Crystal; Space group; Case; Theory; Remark; Result
borophosphosilicate glass with three B and two P to 14 Si (modelled as Si28B6P4O75); -; reaction P-O + HBr → P-Br + H-O of one molecule with one P-O bond, at one 1.58 Å bond picked for a low transition state and for a low product, with the attacked P bonded to 4 O, and the leaving O to 1 P and 1 Si at an angle of 137° to the bond, at the transition state; r2SCAN+rVV10; "the glass is a bond-switching model; other bonds change too; the highest of 2 saddles; a higher saddle may lie on the way"; "partial-Hessian imaginary frequency (remaining host atoms fixed) 179 cm⁻¹; P–O distance for the scissile bond (attacked to departing atom) 2.25 Å; distance between the attacked P and the Br of the molecule 2.23 Å; distance between the Br of the molecule and the transferred H 3.76 Å; leaving O–transferred H separation 1.65 Å"
SiO2 on the polar planes of GaN; -; "N atom (bonded to 1 Si at 1.68 Å and 3 Ga at 2.05 to 2.07 Å; bonded to the added Si; 1.4 Å into the GaN from the interface at the Ga face (0001) of GaN) at a Ga dangling bond (backed by three N) with Si in place of the Ga (charge +2; 1.3 Å into the GaN from the interface at the Ga face (0001) of GaN) in a stack"; HSE06 ΔSCF; "atoms' shifts narrowly missed their lab check; one small model of the interface"; N 1s XPS chemical shift relative to the average binding energy inside defect-free GaN 1.52 eV
c-indium(III) oxide; -; Zn-N pair (Zn_In–N_O), charge -1, spin 1/2, on the In site with 6 O at a mean 2.19 Å, about C1 symmetry, nucleus: Zn with 5 O at 2.01 to 2.22 Å, part of the defect, 2.63 Å from the atom with the most spin; PBEsol on HSE06 geometries; -; N↑ − N↓ in the atom's Voronoi cell 0.023 electrons
β-Si3N4(0001) covered with NH2 (6.0 nm⁻²) and NH (6.0 nm⁻²); -; "band of the free N-H stretch of hydrogen-bonded NH2 bonded to Si (the lower in wavenumber of 2 such; one mode per cell) at the reacting site before the step N-H* + N-Hf(NH2)3* → (N)2Hf(NH2)2* + NH3 (earlier: HfCl4 binds at N-H and loses Cl as HCl, then NH3 replaces the grafted group's Cl with NH2, releasing HCl (three times)), in-plane cell area of 1.5 nm²"; DFT-PBEsol; not checked against measurements; IR intensity per cell from the dynamic dipole normal to the surface 0.0 km/mol
monoclinic HfO2; P21/c; interstitial Ni, net spin 0 μB at charge 0 and 1 μB at charge -1; DD-r2SCAN; one charge is never the lowest (negative U); "acceptor ionization energy (0/-) 5.84 eV; (0/-) acceptor level below the conduction band 0.74 eV"
a-Ga-Zn-O (cation ratio Ga:Zn = 2:1); -; "O atom (bonded to 2 Ga and 1 Zn; 2.73 Å from the defect) at interstitial H (charge +1; as a hydroxyl; nearest metals Ga at 2.3 Å, Zn at 2.5 Å, Zn at 2.5 Å, Ga at 2.9 Å and Ga at 3.1 Å)"; DFT-r2SCAN; "not checked against measurements; a learned potential made the glass; without the cell's charged background, about 0.2 eV higher per unit of positive charge; with the core hole its sign may differ"; "initial-state O 1s core-level binding energy shift relative to the O average in the defect-free film 0.44 eV; O 1s binding energy shift in the initial-state approximation, relative to the same atom without the defect 0.18 eV"
w-aluminum nitride; -; vacancy-Ge pair (V_N–Ge_Al), total magnetic moment 1 μB for q = -1 and 0 μB for q = -2, metastable configuration at q = -2; HISS; "one charge is never the lowest (negative U); a lower electronic state was found; such values missed their lab check"; PL FWHM (0 K, hole capture, initial charge -2) 0.49 eV
the aqueous cleavage of the Si-Si bond of SiH(OH)-Si on an edge of a ten-atom cage cut from silicon and capped with H, as on a (100) face (a cluster model of silicon) by water (helped by H3PO4); -; 3 further explicit waters, etchant at 1 mol/L, associative path; LC-ωPBE-D3(BJ)/SMD//B3LYP-D4; this method missed its lab check; "ΔG_RC relative to isolated reactants (T = 25 °C) 7.1 kJ/mol; G(first intermediate, adduct) − G(separated reactants) at 25 °C 89.8 kJ/mol; ΔG(TS2, Si–Si cleavage) vs. separated reactants at 25 °C 111.8 kJ/mol; Gibbs free energy of the second intermediate (bond cleaved, new group on the central atom) relative to the separated reactants at 25 °C 92.6 kJ/mol; Gibbs energy ΔG of transition state 3 (involving 2 hydrogen transfers) at 25 °C referenced to the reactants at infinite separation 87.7 kJ/mol; Gibbs energy ΔG of the post-reactive complex relative to the reactants at infinite separation (25 °C) -39.1 kJ/mol"
bare (100) face of Si0.5Ge0.5 reconstructed into a p(2×2) pattern of tilted dimers; -; recoil ejection of Ge from the surface, Ge sitting 0.05 Å below the top atom, 3-fold coordinated to substrate Si, one run after a 8.459 eV kick straight out along the normal, lateral cell area 1.22 nm², 0 K; r2SCAN molecular dynamics; -; "Ge rise (t = 10.69 fs) 0.50 Å; Ge rise (t = 23.09 fs) 1.04 Å; Ge rise (t = 37.33 fs) 1.57 Å; Ge rise (t = 51.22 fs) 2.01 Å; Ge rise (t = 70.45 fs) 2.53 Å; Ge rise (t = 92.23 fs) 3.04 Å"
aluminium fluoride (AlF3); -; primary Al recoil, α-AlF3, coordination 6 (F), 176-atom cell at 0 K, knock-on direction ≈3° from [10-10] and 40° from the nearest bonded neighbour, miss distance 1.1 Å to the F atom 1.4 Å ahead, single run with 81 eV recoil energy; r2SCAN molecular dynamics; -; "time at which the potential energy reaches its maximum 78.1 fs; displacement of the primary knock-on atom from its lattice site at maximum potential energy 6.61 Å; Al–Al distance of closest approach in the simulation cell 2.15 Å; d_min(Al–F) reached in the cell 1.13 Å; F–F distance of closest approach in the simulation cell 1.61 Å"
α-Al2O3; R-3c; Y on Al's site next to interstitial H, charge 0, spin 1/2, about C1 symmetry, nucleus: O with 4 Al at 1.87 to 2.01 Å and 1 H at 2.01 Å, 2.01 Å from the atom with the most spin; PBEsol on HSE06 geometries; this charge is never the stable one; "isotropic ¹⁷O hyperfine constant A_iso -41.1 MHz; anisotropic ¹⁷O hyperfine coupling constant b (A∥ = a + 2b) -10.0 MHz; oxygen-17 quadrupole coupling constant (QCC) 1.94 MHz; N↑ − N↓ in the atom's Voronoi cell 0.059 electrons"
diamond cubic silicon; Fd-3m, No. 227; Te-Sb pair (Te_Si–Sb_Si), net spin moment: 0 μB for charge +1, 1 μB for charge 0; DFT-HSE06; "it has rearranged away from the named sites; depends on the cell's size"; "mass-weighted atomic displacement between the relaxed +1 and 0 charge states 0.80 amu^½ Å; maximum ionic displacement between the +1 and 0 charge states 0.06 Å"
GaN(10-10) (clean surface); -; Cl atom (bonded to N of the surface) of reacted Cl2 (split into Cl (on N) and Cl (on Ga)), surface coverage 1.01 nm⁻²; r2SCAN on r2SCAN+rVV10 geometries; other products may be lower; ground-state Bader charge of Cl -0.06 e
adsorbed CH2C(C)O on the Al/Cu-terminated (001) facet of the η2 phase of CuAl (lattice parameters a > c > b); -; -; rev-vdW-DF2; -; "q_Bader(ads) -2.39 e; work function shift on adsorption at 1 adsorbate per 1.23 nm² 0.26 eV; highest-frequency harmonic mode of the adsorbate 3086 cm⁻¹"
a-In-Ga-O (cation ratio In:Ga = 1:2); -; "Ga atom (bonded to 5 O; to 4 O without the defect; 3.19 Å from the defect) at an O vacancy holding two H (charge +2; as one H on metal and a hydroxyl; the missing O was bonded to 3 Ga; nearest metals Ga at 1.8 Å, Ga at 2.3 Å, Ga at 2.7 Å, Ga at 3.0 Å and Ga at 3.0 Å)"; DFT-r2SCAN; "such values missed their lab check; a learned potential made the glass"; "nuclear quadrupole coupling constant C_Q of ⁷¹Ga 18.6 MHz; η (EFG) 0.42"
amorphous In-Ga-Zn-O (In:Ga:Zn = 2:3:1); -; "O atom (neighbours Ga at 1.88 Å (which has 4 O), In at 2.13 Å (5 O), In at 2.17 Å (6 O); 2.78 Å from the defect) at an O vacancy (charge +2; the missing O was bonded to 2 In, 1 Ga and 1 Zn; nearest metals In at 2.0 Å, Zn at 2.0 Å, In at 2.4 Å, Ga at 2.6 Å and Ga at 3.6 Å), 1 eV broadening applied, energy calibrant: measured ZnO peak"; r2SCAN with a full core hole; "not checked against measurements; a learned potential made the glass"; "O K-edge σ_abs at peak 1 of 4 0.88 Mb; oxygen K-edge photoabsorption cross section at peak 2 of 4 0.80 Mb; photoabsorption cross-section σ at the 3rd of 4 O K-edge peaks 0.79 Mb; O K-edge XAS intensity at the top of peak 4 of 4 (as a cross section) 0.39 Mb"